{"formula": "hydroxylated monoclinic ZrO₂(-111) with 4.5 bridging OH nm⁻²", "case": "reaction [C4H8O]H* + Ru(EtCp)2 → [C4H8O]Ru(EtCp)* + EtCpH (Ru(EtCp)2 = bis(ethylcyclopentadienyl)ruthenium) at a full inhibitor layer of butanal (bound by butanal + H* → C4H9O*; 3.0 per nm²), less one molecule per cell,, simulation cell cross-section 1.33 nm²", "xc": "r2SCAN+rVV10", "remark": "not checked against measurements; an unconfirmed saddle", "transition-state energy (relative to the separated reactants) [eV]": 1.61, "activation barrier (from the adsorbed state) [eV]": 2.75}